r²SCAN predicts that a cadmium dopant on an indium site (Cd_In) in Sc₃InO₂ (#59) (1 of 4 replaced) has a density of states within about 0.4 eV of the Fermi energy of 0.294 states/eV per atom. HSE12s predicts that an indium dopant on a magnesium site (In_Mg) in MgYNiCu (#216) (1 of 8 replaced) has a density of states within about 0.4 eV of the Fermi energy of 0.550 states/eV per atom. HSE06 predicts that TiNbGaAl (#47) has a density of states within about 0.4 eV of the Fermi energy of 0.416 states/eV per atom. HSE06 gives a phosphorus dopant on an arsenic site (P_As) in Sc₈As₃SeS₄ (#166) (1 of 6 replaced) a density of states within about 0.4 eV of the Fermi energy of 0.330 states/eV per atom. HSE06 predicts that Ta3AlC2 (P63/mmc) has a density of states within about 0.4 eV of the Fermi energy of 0.123 states/eV per atom. PBEsol predicts that a neutral vacancy on the platinum sublattice (V_Pt) in Ba₄PtPdBr₂ (#10) (32-atom supercell) has a density of states within about 0.4 eV of the Fermi energy of 0.558 states/eV per atom. HSE06 gives ScMnGe (#129) a density of states within about 0.4 eV of the Fermi energy of 0.363 states/eV per atom, a spin polarization ratio near the Fermi energy of -39.06 % and a max. atomic spin moment m_s of 3.836 Bohr magnetons. r²SCAN gives Rh3Mg2In (P4/mmm) a density of states within about 0.4 eV of the Fermi energy of 0.431 states/eV per atom. HSE06 predicts that a gallium dopant on a cobalt site (Ga_Co) in MnCo₂Sn (#225) (25% Ga doping) has a density of states within about 0.4 eV of the Fermi energy of 0.240 states/eV per atom, a spin polarization ratio near the Fermi energy of -9.43 %, a total spin magnetic moment of the cell of 12.36 Bohr magnetons and a max. atomic spin moment m_s of 4.040 Bohr magnetons. PBEsol+D3(BJ) gives Sr₂MgCu₃As₄ (#21) a density of states within about 0.4 eV of the Fermi energy of 0.171 states/eV per atom. LDA predicts that a neutral aluminum-on-nickel antisite defect (Al_Ni) in D019 trinickel aluminide (24-atom supercell) has a density of states within about 0.4 eV of the Fermi energy of 0.852 states/eV per atom and a max. atomic spin moment m_s of 0.000 Bohr magnetons. HSEsol predicts that a tin dopant on a phosphorus site (Sn_P) (8-fold site) in alpha-tungsten diphosphide (1 of 24 replaced) has a density of states within about 0.4 eV of the Fermi energy of 0.239 states/eV per atom. LDA predicts that Cs₈Rb₂KNaAs₄ (#44) (remark: doubtful: the average over energy may be far from the value at the Fermi level itself, and can even change the other way) has a density of states within about 0.4 eV of the Fermi energy of 0.577 states/eV per atom. r²SCAN predicts that Al₁₀AsP₇Sb₂ (#6) has a density of states within about 0.4 eV of the Fermi energy of 0.231 states/eV per atom. PBEsol predicts that a neutral P-on-Se antisite in CuGePSe (R3m) (28-atom cell) has a density of states within about 0.4 eV of the Fermi energy of 0.235 states/eV per atom. r²SCAN gives FeRh₄PtGa₂ (#123) a density of states within about 0.4 eV of the Fermi energy of 0.676 states/eV per atom, a spin polarization ratio near the Fermi energy of 9.97 % and a max. atomic spin moment m_s of 3.360 Bohr magnetons. HSE12s gives a neutral phosphorus-on-aluminum antisite defect (P_Al) in NiAs-type aluminum monophosphide (72-atom supercell) a density of states within about 0.4 eV of the Fermi energy of 0.094 states/eV per atom. HSE06 predicts that zirconium disilicide (#15) has a density of states within about 0.4 eV of the Fermi energy of 0.221 states/eV per atom. HSE06 gives a lutetium dopant on a scandium site (Lu_Sc) in K₂ScRuO₆ (#225) (1 of 4 replaced) a density of states within about 0.4 eV of the Fermi energy of 0.324 states/eV per atom. r²SCAN gives an oxygen dopant on a nitrogen site (O_N) (site 2 of 8) in HfW₃Mo₄N₈ (#6) (1 of 16 replaced) a density of states within about 0.4 eV of the Fermi energy of 0.333 states/eV per atom. HSE06 predicts that a neutral vacancy on the gold sublattice (V_Au) (next to 8 Au and 4 Cu) in PdAu₆Cu (#123) (32-atom supercell) has a density of states within about 0.4 eV of the Fermi energy of 0.242 states/eV per atom. r²SCAN predicts that a neutral vacancy on the tin sublattice (V_Sn) (site 4 of 8) in Sn₈Ge₇Si (#156) (48-atom supercell) has a density of states within about 0.4 eV of the Fermi energy of 0.177 states/eV per atom. r²SCAN gives TiNb2Al9 (Fmmm) a density of states within about 0.4 eV of the Fermi energy of 0.271 states/eV per atom. PBEsol gives a bismuth dopant on a niobium site (Bi_Nb) in Heusler NbRu₂Al (1 of 8 replaced) a density of states within about 0.4 eV of the Fermi energy of 0.115 states/eV per atom. PBEsol gives a neutral B interstitial in Ca2PdZn7 (P-4m2) (30-atom cell) a density of states within about 0.4 eV of the Fermi energy of 0.422 states/eV per atom. r²SCAN+SOC predicts that As substituting for S in Ti4C2SSe (P-6m2) (1 in 4) has a density of states within about 0.4 eV of the Fermi energy of 0.303 states/eV per atom. r²SCAN+SOC predicts that Ta11Ru (Immm) has a density of states within about 0.4 eV of the Fermi energy of 1.031 states/eV per atom. SOGGA predicts that V₆NiPt₃ (#38) has a density of states within about 0.4 eV of the Fermi energy of 0.893 states/eV per atom. revTPSS predicts that a neutral nickel-on-gallium antisite defect (Ni_Ga) in CaNi₂Ga (#194) (32-atom supercell) has a density of states within about 0.4 eV of the Fermi energy of 0.674 states/eV per atom. r²SCAN+rVV10 gives a neutral Co vacancy in TiCo4Pt (F-43m) (24-atom cell) (remark: doubtful) a density of states within about 0.4 eV of the Fermi energy of 0.956 states/eV per atom, a spin polarization ratio near the Fermi energy of -51.90 %, a total spin magnetic moment of the cell of 23.8 Bohr magnetons and a max. atomic spin moment m_s of 1.887 Bohr magnetons. HSE06 gives a nickel dopant on a tungsten site (Ni_W) in HfWSi (#62) (1 of 8 replaced) a density of states within about 0.4 eV of the Fermi energy of 0.299 states/eV per atom. HSE06 gives a selenium dopant on a nitrogen site (Se_N) in NbCrN (#129) (1 of 8 replaced) a density of states within about 0.4 eV of the Fermi energy of 0.284 states/eV per atom.